Calculated properties

Formula  Symmetry  System  Method  Remark  Result
Nb2W3Mo2  C2/m  (100) surface, 9.9 Å film  DFT (LDA)  -  ⟨dNN⟩ 2.654 Å; film thickness t from the outermost nuclear positions 8.879 Å; min. internuclear distance 2.626 Å
(010) NbIrSi surface  Pnma  7.6 Å thick layer  DFT-PBEsol  -  ⟨dNN⟩ 2.454 Å; film thickness t from the outermost nuclear positions 5.976 Å; min. internuclear distance 2.338 Å
In5P3Sb2  I-4m2  (100) surface, 6.5 Å film  DFT-PBEsol  -  ⟨dNN⟩ 2.605 Å; film thickness t from the outermost nuclear positions 5.173 Å; min. internuclear distance 2.542 Å
(010) MnNiP surface  Pnma  3.4 Å thick layer  DFT-PBE  -  ⟨dNN⟩ 2.290 Å; film thickness t from the outermost nuclear positions 1.989 Å; min. internuclear distance 2.258 Å
RbSrCO3F  P-6m2  (11-20) surface, 5.3 Å film  DFT (r2SCAN)  -  ⟨dNN⟩ 1.843 Å; film thickness t from the outermost nuclear positions 4.583 Å; min. internuclear distance 1.262 Å
VMnN  I41md  (110) surface, 4.2 Å film  DFT-PBE  doubtful  ⟨dNN⟩ 1.840 Å; film thickness t from the outermost nuclear positions 2.919 Å; min. internuclear distance 1.801 Å
löllingite (FeAs2)  -  (100) surface, 15.8 Å thick layer  DFT-PBEsol  doubtful  ⟨dNN⟩ 2.305 Å; film thickness t from the outermost nuclear positions 15.07 Å; min. internuclear distance 2.245 Å
(110) monoclinic In2Ge2O7 surface  -  5.2 Å thick layer  DFT-PBEsol  -  ⟨dNN⟩ 1.838 Å; film thickness t from the outermost nuclear positions 4.447 Å; min. internuclear distance 1.767 Å
InCl  -  (001)-oriented film, roughly 9 Å in thickness, outermost In sites occupied by Li  DFT-PBEsol  -  ⟨dNN⟩ 2.413 Å; separation of the outermost nuclei along the surface normal 6.423 Å; substituent–host nearest-neighbor distance in the film 2.248 Å
(100) InGa2As3 surface  I-4m2  4.2 Å thick layer  DFT-PBE  -  ⟨dNN⟩ 2.478 Å; film thickness t from the outermost nuclear positions 3.611 Å; min. internuclear distance 2.436 Å
(100) LaPd2Sb2 surface  P4/nmm  7.0 Å thick layer  DFT (r2SCAN)  -  ⟨dNN⟩ 2.757 Å; film thickness t from the outermost nuclear positions 5.360 Å; min. internuclear distance 2.549 Å
MnPSe3  R-3  ultrathin sheet, layer count 1  rev-vdW-DF2  not the ground state  ⟨dNN⟩ 2.322 Å; separation of the outermost nuclei along the surface normal 3.367 Å; a-axis length 6.302 Å
CrB-type NbB  Cmcm  (001) surface, 4.7 Å film  DFT-PBEsol  -  ⟨dNN⟩ 2.056 Å; film thickness t from the outermost nuclear positions 3.023 Å; min. internuclear distance 1.780 Å
(100) HfCoNiSi2 surface  I-4m2  3.7 Å thick layer  DFT (r2SCAN)  -  ⟨dNN⟩ 2.230 Å; film thickness t from the outermost nuclear positions 3.110 Å; min. internuclear distance 2.177 Å
(11-20) WC-type NbN surface  -  10.2 Å thick layer  DFT (LDA)  -  ⟨dNN⟩ 2.141 Å; film thickness t from the outermost nuclear positions 8.570 Å; min. internuclear distance 2.032 Å
(0001) hexagonal Na3Bi surface  P6_3/mmc  14.4 Å thick layer  DFT-PBEsol  -  ⟨dNN⟩ 3.150 Å; film thickness t from the outermost nuclear positions 12.57 Å; min. internuclear distance 3.123 Å